1. Nb₅TaN₆ (space group Cm), +3% (001) biaxial strain, out-of-plane dimension fixed: PET-OMAD-S (machine-learned potential) energy relative to the unstrained structure 38.64 meV/atom, avg. in-plane stress (+ = tension) 18.47 GPa
2. In₂S₃ (space group R3̄m), uniaxial strain ε = +1% along [11̄00]: DFT-LDA energy relative to the unstrained structure 0.674 meV/atom, longitudinal stress in uniaxial tension (+) or compression (−) 1.012 GPa
3. Sr2RuNbO6 (space group I4/m), -4.5% biaxial strain in the (001) plane: SevenNet-l3i5 (machine-learned potential) energy relative to the unstrained structure 43.27 meV/atom, avg. in-plane stress (+ = tension) -12.00 GPa
4. Mo₂W₃Si₁₀ (space group Fmmm), uniaxial strain ε = +4.5% along [100]: PET-MAD-S 1.6 (machine-learned potential) energy relative to the unstrained structure 33.28 meV/atom, longitudinal stress in uniaxial tension (+) or compression (−) 16.88 GPa
5. BiCu₄As₃S₄ (space group Pm), (001) biaxial strain, ε = +0.8%: SevenNet-l3i5 (machine-learned potential) energy relative to the unstrained structure 0.664 meV/atom, avg. in-plane stress (+ = tension) 0.635 GPa
6. AlBNP (space group P-6m2), -4.5% uniaxial strain along [11-20]: PBE+D3(BJ) energy relative to the unstrained structure 36.39 meV/atom, longitudinal stress in uniaxial tension (+) or compression (−) -18.67 GPa
7. Ga2AlAs3 (space group Imm2), -0.8% uniaxial strain along [010]: PET-OMat-S (machine-learned potential) energy relative to the unstrained structure 0.504 meV/atom, longitudinal stress in uniaxial tension (+) or compression (−) -0.844 GPa
8. GaAlIn₂O₆ (space group R3), (0001) biaxial strain, ε = +2.4%: PET-OMAD-S+D3(BJ) (machine-learned potential) energy relative to the unstrained structure 15.25 meV/atom, avg. in-plane stress (+ = tension) 9.230 GPa
9. TlInAsBr (space group Fmmm), +1.5% biaxial strain in the (001) plane: PET-MAD-S 1.6 (machine-learned potential) energy relative to the unstrained structure 2.219 meV/atom, avg. in-plane stress (+ = tension) 0.804 GPa
10. Zr10CrSb5 (space group I422), +1% uniaxial strain along [110]: PET-OMAD-S (machine-learned potential) energy relative to the unstrained structure 1.041 meV/atom, longitudinal stress in uniaxial tension (+) or compression (−) 1.553 GPa
11. NbW3O8 (space group Cmmm), +1.5% uniaxial strain along [001]: PET-OMAD-S (machine-learned potential) (remark: doubtful: the cells may differ in a second way, such as a distortion that only some of them made, so their differences needn't come from the stated change) energy relative to the unstrained structure 23.24 meV/atom, longitudinal stress in uniaxial tension (+) or compression (−) 5.446 GPa
12. Ge3Si (space group P-6m2), -1% uniaxial strain along [0001]: DFT-LDA energy relative to the unstrained structure 1.178 meV/atom, longitudinal stress in uniaxial tension (+) or compression (−) -1.790 GPa
13. SrCaCu2O4 (space group P4/mmm), +1% biaxial strain in the (001) plane, other dimensions held: MACE-MPA-0 (machine-learned potential) energy relative to the unstrained structure 2.905 meV/atom, avg. in-plane stress (+ = tension) 3.543 GPa
14. Zr₄HfN₅ (space group R3̄m), uniaxial strain ε = -1.5% along [0001]: DFT (PBE) (remark: doubtful) energy relative to the unstrained structure 2.544 meV/atom
15. Nb₂ZrHfO₈ (space group P4̄m2), (001) biaxial strain, ε = -3%: SevenNet-0 (machine-learned potential) energy relative to the unstrained structure 26.41 meV/atom, avg. in-plane stress (+ = tension) -12.73 GPa
16. Ga8P7Sb (space group Cm), +4.5% uniaxial strain along [010]: GFN1-xTB (tight binding) energy relative to the unstrained structure 12.80 meV/atom, longitudinal stress in uniaxial tension (+) or compression (−) 3.801 GPa
17. SnPb₆Se₇ (space group I4/mmm), uniaxial strain ε = -1% along [001]: MACE-MPA-0 (machine-learned potential) energy relative to the unstrained structure 0.910 meV/atom, longitudinal stress in uniaxial tension (+) or compression (−) -0.998 GPa
18. HgZnSSe (space group Pmm2), +3% (001) biaxial strain, out-of-plane dimension fixed: MACE-MPA-0 (machine-learned potential) energy relative to the unstrained structure 13.75 meV/atom, avg. in-plane stress (+ = tension) 2.721 GPa
19. HfAl₂CaO₆ (space group Imm2), uniaxial strain ε = +2.4% along [100]: PET-OMAD-S (machine-learned potential) energy relative to the unstrained structure 4.813 meV/atom, longitudinal stress in uniaxial tension (+) or compression (−) 6.406 GPa
20. W₄S₇Se (space group P3m1), (0001) biaxial strain, ε = +1.6%: GFN1-xTB (tight binding) energy relative to the unstrained structure 6.264 meV/atom, avg. in-plane stress (+ = tension) 3.534 GPa
21. orthorhombic NiGe (space group Pnma), uniaxial strain ε = +1.6% along [100]: CHGNet 0.3.0 (machine-learned potential) energy relative to the unstrained structure 0.602 meV/atom, longitudinal stress in uniaxial tension (+) or compression (−) 0.916 GPa
22. KAlF4 (space group I-4m2), +4.5% shear strain between [100] and [001]: PET-OMAD-S (machine-learned potential) energy relative to the unstrained structure 0.710 meV/atom, σ_shear 0.306 GPa
23. Ni₂Ti₂GeSi (space group P2₁/m), (010) biaxial strain, ε = -0.5%: r2SCAN meta-GGA energy relative to the unstrained structure 0.649 meV/atom, avg. in-plane stress (+ = tension) -1.459 GPa
24. Sn₂Ag₃Au₃ (space group Amm2), (001) biaxial strain, ε = -1.2%: MACE-MPA-0 (machine-learned potential) energy relative to the unstrained structure 1.021 meV/atom, avg. in-plane stress (+ = tension) -0.684 GPa